Calculated properties

Compound  Case  Functional  Remark  Result
Al(C2H5)I* dissociating to Al(C2H5)* + I* on Al/Cu-terminated η2-CuAl(001) (b < c < a)  -  RPBE//rev-vdW-DF2  this method puts whole depositions too far uphill  ΔrE for separately adsorbed species -0.15 eV
surface reaction O2(a) → 2 O(a) on iridium (111) precovered with 1.9 hfac per square nanometre  1.61 nm² cell, hfac: hexafluoroacetylacetonate  RPBE//rev-vdW-DF2  not checked against measurements  ΔrE for separately adsorbed species -2.13 eV
dissociation of adsorbed CH3NCHC(CH2)O into adsorbed CH3NCH and CH2CO on Ni/Si-terminated NiSi(010) (lattice parameters b < a < c)  -  r2SCAN+rVV10//rev-vdW-DF2  not checked against measurements  ΔrE for separately adsorbed species -0.10 eV
surface reaction cyclo[CH2CH2CH2CH2CH2CH2CH2CH2]ad → cyclo[CH2CH2CH2CH2CH2CH2CH2CH]ad + Had on Al/Cu-terminated θ-CuAl2(101)  -  r2SCAN+rVV10//rev-vdW-DF2  not checked against measurements  ΔrE for separately adsorbed species -0.06 eV
step CH3OH* → CH3* + OH* on the (211) surface of rhodium precovered with 1.7 (EtCp) per nm²  periodic surface cell of 1.78 square nanometres  rev-vdW-DF2  not checked against measurements  ΔrE for separately adsorbed species -0.92 eV
bare Co(0001)  reaction SiHMe3 → SiMe3* + H* (dissociative adsorption), 0.84 nm² cell  rev-vdW-DF2//r2SCAN+rVV10  not checked against measurements  energy of reaction, from isolated reactants to product -1.26 eV; best-site reaction energy, separated reactants to product (best of the sites found) -1.40 eV
Si3H8* → SiH3SiH2* + SiH3* step on Si-terminated Mo3Si(110) already holding 3.0 CO* per nm²  periodic surface cell of 1.35 square nanometres  optB88-vdW//rev-vdW-DF2  not checked against measurements; it may split as it lands; an adsorbate has partly split  ΔrE for separately adsorbed species -0.83 eV
Si(100)-(2×1) passivated with one F per dimer atom (two per dimer)  etch step (*Si)2(*SiF)CF + F(g) → (*Si)2CF2 + *SiF• (F• breaking the C-Si dimer bond, from the C side; C in place of the reacting Si atom), in-plane supercell area: 1.18 nm2  r2SCAN+rVV10  not checked against measurements  minimum ΔE_rxn over the sites sampled (separated reactants → product) -2.64 eV
dissociation of adsorbed CCHNH2 into adsorbed CCHNH and H on the Co/Si-terminated CoSi2(110) surface  -  r2SCAN+rVV10//rev-vdW-DF2  not checked against measurements  ΔrE for separately adsorbed species -0.52 eV
hydroxylated α-Al2O3(0001) (15.3 bridging OH nm⁻²)  reaction O-H* + (O)2Zr(C5H5)(NMe2)* → (O)3Zr(C5H5)* + HNMe2 (later ligand exchange; following O-H* + ZrCp(NMe2)3 → O-Zr(C5H5)(NMe2)2* + HNMe2 and then O-H* + O-Zr(C5H5)(NMe2)2* → (O)2Zr(C5H5)(NMe2)* + HNMe2; the grafted Zr is bonded to three O of the surface), computational cell spanning 1.37 nm^2  rev-vdW-DF2//r2SCAN+rVV10  not checked against measurements; the proton has already passed before the step; the starting fragment isn't quite the equation's  ΔE_rxn (to separated products) 1.05 eV; energy of reaction to the adsorbed products, without desorption 0.66 eV; energy of desorption of the volatile reaction product 0.39 eV
N2O* → NO* + N* on Ru(0001) precovered with 2.9 PF3/nm²  periodic surface cell of 1.02 square nanometres  RPBE//rev-vdW-DF2  not checked against measurements  ΔrE for separately adsorbed species -2.27 eV
adsorbate-free m-WO3(001)  etch step COF2(g) → COF (on 1 O) + F (on 1 W) (COF2 breaking its C-F bond), in-plane supercell area: 1.08 nm2  RPBE//r2SCAN+rVV10  not checked against measurements  reaction energy referenced to the separated reactants 0.47 eV
dissociation of adsorbed Al(CH₃CH(CH₂)CH₃)2(EtCp) into Al(CH₃CH(CH₂)CH₃)2* and EtCp* on Al/Ru-terminated RuAl(110)  -  RPBE//rev-vdW-DF2  this method puts whole depositions too far uphill; an adsorbate's ring lies on the surface, and has nearly left its metal  ΔrE for separately adsorbed species -0.68 eV
Al(C2H5)F* → AlF* + C2H5* on Al-terminated NiAl(100)  -  r2SCAN+rVV10//rev-vdW-DF2  this method puts whole depositions too far uphill  ΔrE for separately adsorbed species -0.33 eV
reaction NiH(tmeda)Cl* → Ni(tmeda)Cl* + H* on Al-terminated Ni2Al3(10-11)  tmeda: tetramethylethylenediamine  optB88-vdW//rev-vdW-DF2  this method puts whole depositions too far uphill  ΔrE for separately adsorbed species -0.05 eV
elementary step cyclo[CCCCHCH]_ads → CCHCHCC_ads at the Si/Ti-terminated Ti5Si3(0001) surface  -  optB88-vdW//rev-vdW-DF2  not checked against measurements; the program warned about an electronic state  ΔrE for separately adsorbed species 0.86 eV
β-Si3N4(0001) with NH2 and NH coverages of 6.0 and 6.0 nm⁻²  etch step (*N)SiF3 + SF4(g) → *N(SF3) + SiF4(g) (SF4 breaking the last Si-N back bond; once the site has reacted with 2 HF; the site also has a dative bond), lateral cell size: 1.50 nm²  RPBE//r2SCAN+rVV10  not checked against measurements; other bonds change too; the reference surface relaxed to a lower form  overall reaction energy (isolated reactants to isolated products) 0.49 eV; E(adsorbed products) − E(separated reactants) 0.77 eV
amorphous SiO2 with a surface OH density of 4.1 nm⁻²  reaction O-H* + O-GaCl2* → (O)2GaCl* + HCl (later ligand exchange; following O-H* + GaCl3 → O-GaCl2* + HCl; the grafted Ga is bonded to one O and one OH of the surface), computational cell spanning 1.45 nm^2  rev-vdW-DF2//r2SCAN+rVV10  not checked against measurements; one patch of a glass that a learned potential made; other bonds change too  ΔE_rxn (to separated products) 1.73 eV; energy of reaction to the adsorbed products, without desorption 1.03 eV; energy of desorption of the volatile reaction product 0.70 eV
CH3OH(ads) → CH3(ads) + OH(ads) on Cl-covered Mo(321), initial Cl coverage 7.2 atoms nm⁻²  periodic surface cell of 1.11 square nanometres  RPBE//rev-vdW-DF2  not checked against measurements  ΔrE for separately adsorbed species -1.26 eV
dissociation of adsorbed RhCl2 into adsorbed RhCl and Cl on Al/Rh-terminated RhAl(110) with 4.9 preadsorbed I atoms per nm²  periodic surface cell of 1.01 square nanometres  optB88-vdW//rev-vdW-DF2  this method puts whole depositions too far uphill  ΔrE for separately adsorbed species -0.48 eV
amorphous As2Se3 network  reaction As-Se + H2 → As-H + H-Se of one molecule with one As-Se bond, at one 2.46 Å bond picked as typical, with the attacked As bonded to 3 Se, and the leaving Se to 1 Se and 1 As at an angle of 108° to the bond  r2SCAN on r2SCAN+rVV10 geometries  the same calculation in r2SCAN+rVV10 missed its lab check on reaction energies; a learned potential made the glass  ΔEr with respect to the isolated gas molecule and the empty glass host (exothermic if < 0) 0.43 eV
SiH2I* → SiH2* + I* on Si-terminated HfSi(210) (b < c < a)  -  r2SCAN+rVV10//rev-vdW-DF2  not checked against measurements  ΔrE for separately adsorbed species -0.27 eV
reaction Zr(CH3CH(CH2)CH3)I3* + H* → ZrI3* + CH3CH(CH3)CH3* on Al-terminated D023-ZrAl3(110)  -  r2SCAN+rVV10//rev-vdW-DF2  this method puts whole depositions too far uphill  ΔrE for separately adsorbed species 0.04 eV
hydroxylated m-HfO2(001) with 7.6 bridging OH per nm²  reaction O-H* + (O)2GaMe* → (O)3Ga* + CH4 (later ligand exchange; following O-H* + GaMe3 → O-GaMe2* + CH4 and then O-H* + O-GaMe2* → (O)2GaMe* + CH4; the grafted Ga is bonded to three O of the surface), computational cell spanning 1.06 nm^2  RPBE//r2SCAN+rVV10  not checked against measurements  ΔEr (to separated products, best site found) 0.23 eV
otherwise clean germanium (001)-(2×1) surface  reaction AsH* → As* + H* (decomposition of an adsorbed fragment; the group's H moves to a surface Ge atom that is three or more bonds from its site) bridging neighbouring atoms of two dimers in one row (Ge and Ge), 2.56 nm² simulation cell  HSE06-D3(BJ)//r2SCAN+rVV10  not checked against measurements; other bonds change too; the surface rearranged as it relaxed  reaction energy (ΔE_rxn) -0.30 eV
surface step Mo(PF3)5* → Mo(PF3)4* + PF3* on molybdenum/silicon-terminated tetragonal MoSi2(110)  -  r2SCAN+rVV10//rev-vdW-DF2  this method puts whole depositions too far uphill  ΔrE for separately adsorbed species -2.23 eV
Pd(111) bearing 1.0 terrace Br per nm²  etch step *Pd + *Br → PdBr(g) (the Pd is an adatom, and takes Br from the terrace), in-plane supercell area: 1.05 nm2  rev-vdW-DF2//r2SCAN+rVV10  not checked against measurements; its electronic state is in doubt  energy change of the surface reaction up to the adsorbed products, without desorption 0.02 eV
reaction HfCp(NH)Cl3* → HfCp(NH)Cl2* + Cl* on Hf/N-terminated HfN(100)  -  rev-vdW-DF2  this method puts whole depositions too far uphill  ΔrE for separately adsorbed species 0.04 eV
splitting of surface-bound Si3H8 into surface-bound SiH3SiHSiH3 and H on the Co/Si-terminated (100) face of CoSi already carrying 4.3 PF3 adsorbates per square nanometer  periodic surface cell of 1.17 square nanometres  r2SCAN+rVV10//rev-vdW-DF2  not checked against measurements; an adsorbate has partly split; the slab's lower magnetic state isn't used  ΔrE for separately adsorbed species -0.12 eV